Computed values

ordered Nb$_{0.75}$Ta$_{0.25}$Mo [P4/mmm, #123] by WC → volume 16.5 Å³/atom
Ti$_2$Si [P4/nmm, #129] by BEEF-vdW → volume 15.7 Å³/atom
ZnCd$_2$C$_3$N$_6$ [C2/m, #12], under biaxial strain of +1% in the (010) plane by PET-MAD-S 1.6 (machine-learned potential) → volume 12.3 Å³/atom
Cr$_2$Ni [Fd$\bar{3}$m, #227] by HSE06 → volume 11.3 Å³/atom